Computed values

WC-type tantalum carbide
functional: PBEsol
D_calc: 14.12 g/cm³
mean nearest-neighbour distance: 2.258 Å
lattice constant a: 3.027 Å
c-axis lattice parameter: 2.859 Å
average C-site bond length (6 nearest neighbors): 2.258 Å
measured: TaC (face-centred cubic, Fm-3m): density = 14.4 g/cm³ (theoretical density)

NbHfTe4 (P2/m)
functional: rev-vdW-DF2
D_calc: 7.782 g/cm³
mean nearest-neighbour distance: 2.831 Å
lattice constant a: 6.559 Å
b-axis lattice constant: 3.787 Å
c-axis lattice parameter: 6.716 Å
∠(a, c) of the conventional cell: 90.09 degrees

InBNSb (R3m)
functional: PBE
D_calc: 6.094 g/cm³
mean nearest-neighbour distance: 1.903 Å
lattice constant a: 3.669 Å
c-axis lattice parameter: 18.33 Å
average Sb-site bond length (3 nearest neighbors): 2.319 Å

Ir2Mn3Cr3 (P-6m2)
functional: LDA
D_calc: 12.85 g/cm³
mean nearest-neighbour distance: 2.458 Å
lattice constant a: 5.107 Å
c-axis lattice parameter: 4.035 Å
average Mn-site bond length (12 nearest neighbors): 2.520 Å